Calculations on the decomposition of surface-bound MoO₂ to surface-bound MoO and O on Mo(110) with 7.1 coadsorbed C atoms per nm² (1.12 nm² cell) with optB88-vdW//rev-vdW-DF2 (remark: the same calculation in rev-vdW-DF2 missed its lab check on clean surfaces' barriers; the layer has a lower arrangement that the search missed; the surface itself rearranges; the search may have missed a lower arrangement of the layer; may include a further rebuilding of the surface; the clean surface's value is doubtful) yield a difference in gas-referenced transition-state energy between the covered and clean surfaces (covered − clean) of -0.05 eV.